DFT results

| crystal | space group | system | theory | result |
|---|---|---|---|---|
| orthorhombic Ni2IrB | Cmcm, No. 63 | 193Ir Mössbauer effect | r2SCAN | quadrupole splitting (QS) at the Ir site 1.20 mm/s; electric field gradient V_zz at Ir 7.76 ×10²¹ V/m²; electric field gradient asymmetry η at the iridium nucleus 0.16 |
| hexagonal RhAuZn | P63/mmc, No. 194 | 197Au Mössbauer effect | r2SCAN | quadrupole splitting (QS) at the Au site -0.38 mm/s; electric field gradient V_zz at Au -3.61 ×10²¹ V/m²; electric field gradient asymmetry η at the gold nucleus 0.00 |
| tetragonal Zr4NiAu | P4/mcc, No. 124 | 197Au Mössbauer effect | r2SCAN | quadrupole splitting (QS) at the Au site -0.26 mm/s; electric field gradient V_zz at Au -2.44 ×10²¹ V/m²; electric field gradient asymmetry η at the gold nucleus 0.00 |
| trigonal CaIrSiO6 | P-31c, No. 163 | 193Ir Mössbauer effect | r2SCAN | quadrupole splitting (QS) at the Ir site 1.36 mm/s; electric field gradient V_zz at Ir 8.80 ×10²¹ V/m²; electric field gradient asymmetry η at the iridium nucleus 0.10 |
| monoclinic TaNb4Au | P2/m, No. 10 | 197Au Mössbauer effect | r2SCAN | quadrupole splitting (QS) at the Au site 0.35 mm/s; electric field gradient V_zz at Au 3.11 ×10²¹ V/m²; electric field gradient asymmetry η at the gold nucleus 0.59 |
| monoclinic MgPd6Au2 | C2/m, No. 12 | 197Au Mössbauer effect | r2SCAN | quadrupole splitting (QS) at the Au site -0.64 mm/s; electric field gradient V_zz at Au -6.07 ×10²¹ V/m²; electric field gradient asymmetry η at the gold nucleus 0.04 |
| triclinic Mg13Au2 | P-1, No. 2 | 197Au Mössbauer effect | r2SCAN | quadrupole splitting (QS) at the Au site -0.65 mm/s; electric field gradient V_zz at Au -5.63 ×10²¹ V/m²; electric field gradient asymmetry η at the gold nucleus 0.70 |
| rhombohedral Rh2AuSi4 | R-3m, No. 166 | 197Au Mössbauer effect | r2SCAN | quadrupole splitting (QS) at the Au site -3.10 mm/s; electric field gradient V_zz at Au -29.2 ×10²¹ V/m²; electric field gradient asymmetry η at the gold nucleus 0.00 |
| tetragonal CrTiIrO6 | P42nm, No. 102 | 193Ir Mössbauer effect | r2SCAN | quadrupole splitting (QS) at the Ir site 3.16 mm/s; electric field gradient V_zz at Ir 20.5 ×10²¹ V/m²; electric field gradient asymmetry η at the iridium nucleus 0.12 |
| tetragonal TiNi2Ir | P4/mmm, No. 123 | 193Ir Mössbauer effect | r2SCAN | quadrupole splitting (QS) at the Ir site -2.33 mm/s; electric field gradient V_zz at Ir -15.1 ×10²¹ V/m²; electric field gradient asymmetry η at the iridium nucleus 0.00 |
| orthorhombic NbFeCoIr | Pmmm, No. 47 | 193Ir Mössbauer effect | r2SCAN | quadrupole splitting (QS) at the Ir site -1.30 mm/s; electric field gradient V_zz at Ir -8.22 ×10²¹ V/m²; electric field gradient asymmetry η at the iridium nucleus 0.41 |
| tetragonal FeCo2AuN | P4/mmm, No. 123 | 197Au Mössbauer effect | r2SCAN | quadrupole splitting (QS) at the Au site 0.23 mm/s; electric field gradient V_zz at Au 2.14 ×10²¹ V/m²; electric field gradient asymmetry η at the gold nucleus 0.00 |
| monoclinic Ag6Au2Al | C2/m, No. 12 | 197Au Mössbauer effect | r2SCAN | quadrupole splitting (QS) at the Au site -0.36 mm/s; electric field gradient V_zz at Au -3.42 ×10²¹ V/m²; electric field gradient asymmetry η at the gold nucleus 0.13 |
| tetragonal Ag4AuZn4 | I4/mmm, No. 139 | 197Au Mössbauer effect | r2SCAN | quadrupole splitting (QS) at the Au site -0.81 mm/s; electric field gradient V_zz at Au -7.66 ×10²¹ V/m²; electric field gradient asymmetry η at the gold nucleus 0.00 |
| orthorhombic CuAuZn2 | Pmmn, No. 59 | 197Au Mössbauer effect | r2SCAN | quadrupole splitting (QS) at the Au site -0.27 mm/s; electric field gradient V_zz at Au -2.53 ×10²¹ V/m²; electric field gradient asymmetry η at the gold nucleus 0.05 |
| Sr3Ir4In4 | I-43m | 193Ir Mössbauer spectrum | r2SCAN | quadrupole splitting (QS) at the Ir site -2.21 mm/s; electric field gradient V_zz at Ir -14.3 ×10²¹ V/m²; electric field gradient asymmetry η at the iridium nucleus 0.00 |
| monoclinic Mg5Au2Ga5 | C2/m, No. 12 | 197Au Mössbauer effect | r2SCAN | quadrupole splitting (QS) at the Au site 2.34 mm/s; electric field gradient V_zz at Au 22.1 ×10²¹ V/m²; electric field gradient asymmetry η at the gold nucleus 0.01 |
| triclinic CoNi4Ir | P-1, No. 2 | 193Ir Mössbauer effect | r2SCAN | quadrupole splitting (QS) at the Ir site 0.17 mm/s; electric field gradient V_zz at Ir 1.09 ×10²¹ V/m²; electric field gradient asymmetry η at the iridium nucleus 0.29 |
| triclinic Ir2Ga13 | P-1, No. 2 | 193Ir Mössbauer effect | r2SCAN | quadrupole splitting (QS) at the Ir site 2.27 mm/s; electric field gradient V_zz at Ir 14.0 ×10²¹ V/m²; electric field gradient asymmetry η at the iridium nucleus 0.54 |
| MgAg4Au | C2/m | 197Au Mössbauer spectrum | r2SCAN | quadrupole splitting (QS) at the Au site 0.74 mm/s; electric field gradient V_zz at Au 6.97 ×10²¹ V/m²; electric field gradient asymmetry η at the gold nucleus 0.10 |
| monoclinic Ag3IrCl7 | Cm, No. 8 | 193Ir Mössbauer effect | r²SCAN+rVV10 | quadrupole splitting (QS) at the Ir site -2.31 mm/s; electric field gradient V_zz at Ir -13.7 ×10²¹ V/m²; electric field gradient asymmetry η at the iridium nucleus 0.75 |
| rhombohedral Sc4IrPt2 | R-3m, No. 166 | 193Ir Mössbauer effect | r2SCAN | quadrupole splitting (QS) at the Ir site 0.08 mm/s |
| tetragonal Y2MgAu2 | P4/mbm, No. 127 | 197Au Mössbauer effect | r2SCAN | quadrupole splitting (QS) at the Au site 2.18 mm/s; electric field gradient V_zz at Au 20.5 ×10²¹ V/m²; electric field gradient asymmetry η at the gold nucleus 0.14 |
| orthorhombic RhPdAuSn | Pmmm, No. 47 | 197Au Mössbauer effect | r2SCAN | quadrupole splitting (QS) at the Au site -1.86 mm/s; electric field gradient V_zz at Au -17.2 ×10²¹ V/m²; electric field gradient asymmetry η at the gold nucleus 0.34 |